Simulation summary

an unsupported (111) nanosheet comprising 6 cationic layers of orthorhombic Pca21-HfO2 (polar axis c, with 1 × (OH⁻ added on the positive face and H⁺ added on the negative face) per 45 Å² cell) was studied in r2SCAN+rVV10 (remark: not checked against measurements), where its surface stress along the cell's 7.11 Å edge (positive if tensile) equals 5.60 N/m, its surface stress perpendicular to the cell's 7.11 Å edge (positive if tensile) equals 3.07 N/m and its magnitude of the shear surface stress along the cell's 7.11 Å edge equals 0.07 N/m.